Computed values

| Crystal | Space group | System | Method | Remark | Result |
|---|---|---|---|---|---|
| one Cr adatom on free-standing 1L 1H-MoS2 with one substitutional Re (Re_Mo) | - | - | rev-vdW-DF2 on r2SCAN+rVV10 geometries | the same calculation in r2SCAN+rVV10 missed its lab check; the top is a crossing of two electronic states | energy at the top of the pass-through barrier, relative to the atom far from the sheet -0.44 eV; relative energy of the pass-through transition state (zero: adatom on pristine sheet) 0.95 eV |
| vacuum-separated HfO2 (100) slab containing 7 cation planes and constructed from the non-centrosymmetric orthorhombic structure (space group Pca2_1) | - | uncapped clean surfaces, c-axis polar | r2SCAN+rVV10 | not checked against measurements | ⟨d_bond⟩ in cation layer 1 from the surface (both faces averaged) 2.046 Å; ⟨d_bond⟩ in cation layer 2 from the surface (both faces averaged) 2.110 Å; ⟨d_bond⟩ in cation layer 3 from the surface (both faces averaged) 2.124 Å; ⟨d_bond⟩ in cation layer 4 from the surface (both faces averaged) 2.126 Å |
| O atom elimination from RuOF2 upon gas-phase electron capture to leave the RuF2⁻ anion | - | - | CCSD(T)//ωB97X-D3(BJ) | not checked against measurements; some of this molecule's thresholds have a large triples correction | reaction threshold energy from thermochemistry at 0 K 2.26 eV |
| the second intermediate in the aqueous cleavage of the Si-O bond of Si(OSi(OH)3)F2-OSi(OH)3 (a cluster model of SiO2) by water | - | 3 further explicit waters, in pure water, associative path; at this point: adduct | B3LYP-D4/C-PCM | - | r(Si–O_leaving) 1.674 Å |
| gas-phase ion-pair formation e⁻ + In(EtCp)Me2 → InMe2⁺ + EtCp⁻ + e⁻ | - | - | PBE0-D3(BJ)//ωB97X-D3(BJ) | not checked against measurements | reaction threshold energy from thermochemistry at 0 K 6.66 eV |
| RhF2 adsorbed on Al/Rh-terminated RhAl(110) | - | - | rev-vdW-DF2 | - | nearest-neighbour distance from adsorbate Rh to surface Rh 2.63 Å; closest Rh(ads)–Al(surf) contact 2.82 Å; closest F(ads)–Al(surf) contact 1.81 Å; intra-adsorbate Rh–F bond length 2.04 Å |
| reaction BCl(NH3)(g) → B(NH3)(g) + Cl(g) | - | - | ωB97M-V//ωB97X-D3(BJ) | not checked against measurements | bond cleavage energy at 0 K 5.01 eV |
| bare Si(001) slab with the (2×1) reconstruction | - | band of the scissor of PH2 bonded to Si (one mode per cell) at the reacting site after the step PH3(g) → PH2* + H* (at the two atoms of one dimer (bare Si and bare Ge)), 2.4 nm² surface cell | rev-vdW-DF2 | the product may have lower forms | harmonic frequency 1043 cm-1 |
| gaseous MoCl2(CO)2 | - | name: dicarbonyldichloromolybdenum | ωB97M-V//ωB97X-D3(BJ) | - | Mo 4d weight in the hole orbital created by vertical ionization 46 %; Cl 3p weight in the hole orbital created by vertical ionization 26 %; C 2p weight in the hole orbital created by vertical ionization 12 %; O 2p weight in the hole orbital created by vertical ionization 12 %; rms radius of the hole orbital for vertical ionization 1.9 Å |
| W(100) with a single W adatom | - | - | transition-state theory on r2SCAN+rVV10 | this method missed its lab check on barriers; probably depends on the cell's size; the slab's magnetism may be an artefact; the prefactor is assumed, and may be tenfold off | exchange frequency per pathway with a surface atom at 25 °C 1.3e-25 s⁻¹; exchange frequency per pathway with a surface atom at 100 °C 4.1e-18 s⁻¹; exchange frequency per pathway with a surface atom at 250 °C 1.4e-09 s⁻¹; exchange frequency per pathway with a surface atom at 400 °C 7.9e-05 s⁻¹ |
| 4H-SiC | P63mc | Tc on Si's site, on the quasi-cubic site of Si, net spin 2 μB at charge +1 and 1 μB at charge 0 | r²SCAN | such energies were too low in their lab check | Eem for electron capture at q = +1 (vertical, if radiative) 0.98 eV; E_opt (vertical), electron photoionization to the conduction band from charge 0 1.46 eV; Eem for hole capture at q = 0 (vertical, if radiative) 1.14 eV; vertical optical ionization energy, hole to the valence band, initial charge state +1 1.62 eV |
| amorphous InGaZnO4 (cooled at 3 K/ps) | - | Ga atom (with a share of the trapped electrons; neighbours O at 1.85, 1.86 and 1.95 Å; nearest metal In at 2.62 Å; 1.54 Å from the defect) at an O vacancy (charge 0; the missing O was bonded to 2 In and 1 Ga; nearest metals Ga at 1.5 Å, In at 1.8 Å, In at 2.4 Å, Zn at 3.2 Å and Zn at 3.2 Å) | HSE06 on r2SCAN geometries | such values missed their lab check; a learned potential made the glass | nuclear quadrupole coupling constant C_Q of ⁷¹Ga 20.4 MHz; quadrupole asymmetry parameter η 0.72 |
| PEt3 adsorbed on α-cristobalite SiO2(101) with 4.9 single silanols per nm² | - | non-dissociative adsorption, θ = 0.61 nm⁻² | r2SCAN+rVV10 | this method missed its lab check | adsorption energy (negative if bound) -0.86 eV |
| (2×1) phase of H-covered Si(001) | - | reaction H* + H* → H2(g) (recombinative desorption) at the two atoms of one dimer (Ge-H and Ge-H), 2.36 nm² supercell | HSE06-D3(BJ)//r2SCAN+rVV10 | not checked against measurements | E_rxn to fully separated products 1.54 eV; ΔE_rxn (adsorbed products, before desorption) 1.44 eV; energy required to desorb the gaseous product 0.09 eV |
| homogeneous gas reaction WOCl4 + SiH4 → W(SiH3)(OH)Cl4 (addition route) | - | - | PW6B95-D3(BJ)//ωB97X-D3(BJ) | not checked against measurements | H(TS) − H(separated reactants) at 298 K on the singlet (S = 0) surface 192.5 kJ/mol |
| diffusion of Re through the fcc Ir lattice | - | - | GGA-PBEsol | the same calculation in r2SCAN missed its lab check; not relaxed in its magnetic state | ΔE(Re_Ir–V_Ir) vs. the lowest-energy Re configuration there 1.86 eV |